{"compound": "TaReS2Se2", "space_group": "P3m1", "method": "PBE+D3(BJ)", "mean atomic volume [Å³ per atom]": 19.1}
{"compound": "PbFe2TiO6", "space_group": "R3", "system": "on the lattice of PbFe2SnO6", "method": "DFT-PBE", "largest local magnetic moment (spin contribution) [Bohr magnetons]": 3.945}
{"compound": "EuNdCo17", "space_group": "R3m", "method": "PBE+U", "lattice parameter along the a axis [Å]": 8.376, "c [Å]": 12.17}
{"compound": "In3GaSe3S", "space_group": "P3m1", "system": "-4.5% biaxial strain parallel to (0001)", "method": "PBE+D3(BJ)", "ε_⊥ (normal to the (0001) plane) [%]": 2.570}